Computed values

| Formula | Symmetry | Case | Theory | Net spin on the atom (in its Voronoi cell) [electrons] |
|---|---|---|---|---|
| wurtzite ZnO | P63mc | Se on O's site, charge +1, spin 1/2, about C1 symmetry, nucleus: Se with 4 Zn at 2.38 to 2.49 Å, part of the defect and with the most spin | PBEsol on HSE06 geometries | 0.270 |